{"formula": "4H-silicon carbide", "case": "pair made of a substitutional vanadium impurity at the Si site and a Si vacancy defect, at the h site of Si and the k site of Si, spin moment 1 μB in charge state 0 and 2 μB in charge state -1", "xc": "HSE06", "remark": "the same atoms are lower as another defect; the spin is unsure; may be a broken-symmetry spin state; such barriers missed their lab check, and real ones can be far lower", "Marcus capture barrier (electron capture at charge 0) [eV]": 1.65, "classical capture barrier from the configuration-coordinate curves (hole capture at charge -1) [eV]": 1.67, "Marcus capture barrier (hole capture at charge -1) [eV]": 1.56}